orthorhombic magnesium tantalate (MgTa2O6) [Pbcn], O monovacancy, 8d site (0.08, 0.12, 0.59) by r2SCAN with HSE06 band edges -> no. of unpaired e⁻ (charge +2) 0.00, no. of unpaired e⁻ (charge +1) 1, no. of unpaired e⁻ (charge 0) 0.00, no. of unpaired e⁻ (charge -1) 1
monoclinic Ba1 Mo1 O6 Se1 [P21/c], O monovacancy, 4e (0.11, 0.61, 0.0) by r2SCAN with HSE06 band edges (remark: further charges may be stable; From another starting structure this defect rearranged the whole cell, so a lower form exists, its energies are upper limits, and its levels may be wrong) -> no. of unpaired e⁻ (charge +2) 0.00, no. of unpaired e⁻ (charge +1) 1, no. of unpaired e⁻ (charge 0) 0.00
tetragonal Be1 Cd1 Ge2 P4 [I-4], Ge antisite on the Cd site by r2SCAN with HSE06 band edges (remark: further charges may be stable) -> no. of unpaired e⁻ (charge +2) 0.00, no. of unpaired e⁻ (charge +1) 1, no. of unpaired e⁻ (charge 0) 0.00
Sr5Ga6O14 [P21/c], interstitial Sr by r2SCAN with HSE06 band edges (remark: further charges may be stable) -> no. of unpaired e⁻ (charge +2) 0.00, no. of unpaired e⁻ (charge +1) 1
monoclinic Mg3 Se1 Te2 [Cc], Se monovacancy by r2SCAN+rVV10 with HSE06 band edges (remark: further charges may be stable) -> no. of unpaired e⁻ (charge +2) 0.00, no. of unpaired e⁻ (charge 0) 0.00, no. of unpaired e⁻ (charge -1) 1
monoclinic palladium selenite (PdSeO3) [C2/m], Cl substitutional on O, Wyckoff site 4i, x = 0.11, y = 0, z = 0.87 by r2SCAN+rVV10 with HSE06 band edges (remark: further charges may be stable) -> no. of unpaired e⁻ (charge +1) 0.00, no. of unpaired e⁻ (charge 0) 1
In(SeO3)(OH) [P-1], O vacancy, site 2i at 0.14 0.16 0.71 by r2SCAN with HSE06 band edges (remark: further charges may be stable) -> no. of unpaired e⁻ (charge +2) 0.00, no. of unpaired e⁻ (charge +1) 1, no. of unpaired e⁻ (charge 0) 0.00
orthorhombic BeSiN2 [Pna21], Li on Be's site by r2SCAN with HSE06 band edges (remark: further charges may be stable) -> no. of unpaired e⁻ (charge 0) 1, no. of unpaired e⁻ (charge -1) 0.00
Ba(OH)Br [Pnma], N on O's site by r2SCAN with HSE06 band edges -> no. of unpaired e⁻ (charge +2) 1, no. of unpaired e⁻ (charge +1) 0.00, no. of unpaired e⁻ (charge 0) 1, no. of unpaired e⁻ (charge -1) 0.00
rhombohedral B6 O18 Sr7 Zr1 [R-3], N substitutional on O, at (0.04, 0.16, 0.38), Wyckoff 18f by r2SCAN with HSE06 band edges -> no. of unpaired e⁻ (charge +1) 0.00, no. of unpaired e⁻ (charge 0) 1, no. of unpaired e⁻ (charge -1) 0.00
orthorhombic LaScO3 [Pnma], interstitial Sc by r2SCAN with HSE06 band edges -> no. of unpaired e⁻ (charge +3) 0.00, no. of unpaired e⁻ (charge +2) 1, no. of unpaired e⁻ (charge +1) 0.00, no. of unpaired e⁻ (charge 0) 1, no. of unpaired e⁻ (charge -1) 0.00
β-BaZr(PO4)2, O monovacancy, 2d site at (1/3, 2/3, 0.05) by r2SCAN with HSE06 band edges (remark: further charges may be stable; The perfect crystal gains by a distortion that a defect or a carrier set off in another calculation, so it is probably unstable at 0 K, and these numbers are for the undistorted form) -> no. of unpaired e⁻ (charge +2) 0.00, no. of unpaired e⁻ (charge +1) 1, no. of unpaired e⁻ (charge 0) 0.00